According to DFT-PBE, InGa5As6 in Cm has a volume per atom of 25 Å³ per atom.
According to HSE06@PBE, HfZr3S8 in P-42m (1.5 GPa) has a calculated Eg^dir of 2.077 eV.
According to DFT-PBEsol, CoPt in Pm-3m (4 GPa) has a net spin moment of 1.2 μ_B/atom. As measured, CoPt (tetragonal, P4/mmm) at ambient pressure has a saturation moment per atom of 1.18 μB.
According to HSE06@PBE, alpha-gallium oxide in R-3c (under biaxial strain of -1.6% in the (0001) plane) has a calculated Eg^dir of 4.822 eV. Experimentally, unstrained Ga2O3 (α (corundum), R-3c) has a smallest direct gap of 5.3 eV.
At the r²SCAN+rVV10 level, Ga2PAs in P3m1 shows a calculated Eg^dir of 1.460 eV. As measured, GaP0.5As0.5 (alloy, F-43m) has a smallest direct gap of 2.04 eV (polycrystal, 1e+17 carriers per cm³, 300 K, electroreflectance).
At the PET-OMat-S+D3(BJ) (machine-learned potential) level, a two-dimensional (2D) nanosheet of BiSbSe2Te (+2.25% equibiaxial in-plane strain) shows an E(ε) − E(0) of 6.315 meV per atom and an average in-plane stress (tensile positive) of 1.498 N/m.
According to DFT-PBE, ScIn2Al2N5 in C2/m has a directional harmonic mean hole mass ⟨1/mh*⟩⁻¹ of 0.703 m_e.
According to DFT-r2SCAN, Si9Ge3N16 in P1 (under biaxial strain of -0.5% in the (100) plane) has a static dielectric constant of 8.
At the rigid-ion Morse (force field) level, Sn2SiGeO8 in Pmmm (+0.5% [100] uniaxial strain) shows a volume per atom of 10 Å³ per atom.
According to DFT (LDA), PbGePBr in Pmn21 (+2% biaxial strain in the (010) plane) has a volume per atom of 24 Å³ per atom.
At the DFT-PBEsol level, KAgH2O2 in Pm shows a calculated VBM–CBM gap of 1.0 eV.
According to rev-vdW-DF2, BN (boron nitride) in Fmm2 (-1% [010] uniaxial strain) has a directional harmonic mean hole mass ⟨1/mh*⟩⁻¹ of 0.922 m_e, an E(ε) − E(0) of 0.155 meV per atom and a uniaxial stress σ (positive in tension) of -0.366 GPa.
According to r²SCAN+rVV10, NaVPO5 in C2/c (in the ferromagnetic phase) has a largest local spin magnetic moment μ_spin of 1.024 μ_B.
According to DFT (LDA), TiSi (titanium monosilicide) in Cmmm (under biaxial strain of +4.5% in the (001) plane) has an average DOS within approximately ±0.2 eV of the Fermi level of 0.633 states/eV per atom, an E(ε) − E(0) of 31.88 meV per atom and an average in-plane stress (tensile positive) of 7.827 GPa.
According to rigid-ion Morse (force field), MgZn7O8 in Pm (under biaxial strain of +1.6% in the (010) plane) has an E(ε) − E(0) of 3.037 meV per atom and an average in-plane stress (tensile positive) of 2.712 GPa.
According to LDA (VWN), AgCuCo in P3m1 (remark: not the ground state) has an average DOS within approximately ±0.2 eV of the Fermi level of 0.922 states/eV per atom, an average Fermi velocity of 3.506 10⁵ m/s, a spin polarization near EF of -64.71 % and a largest local spin magnetic moment μ_spin of 1.610 μ_B.
According to DFT-PBEsol, Sc2Cd3SnO8 in Cm (ε = +3% along [001], all other strain components zero) has an electron effective mass of 0.29 m_e.
According to RPBE, Ta3NiSi4 in Pm (under biaxial strain of -4.5% in the (001) plane) has an E(ε) − E(0) of 37.06 meV per atom and an average in-plane stress (tensile positive) of -9.855 GPa.
According to DFT (LDA), a two-dimensional (2D) nanosheet of WAsBr has a calculated VBM–CBM gap of 0.0 eV.
At the DFT-PBEsol level, TiNbCN in P4/mmm shows a volume per atom of 10 Å³ per atom.
According to SCAN, SiTa in I-4m2 has a volume per atom of 16 Å³ per atom.
At the DFT (LDA) level, Ge4STe3 in Pm (remark: doubtful: the gap is so narrow that the bands may be crossed or inverted) shows a calculated VBM–CBM gap of 0.1 eV.
At the HSE06@PBE level, Li4PCl in R-3m (under biaxial strain of -4.5% in the (0001) plane) shows a calculated Eg^dir of 1.364 eV.
According to DFT (LDA), TiWO5 in Amm2 has a volume per atom of 13 Å³ per atom.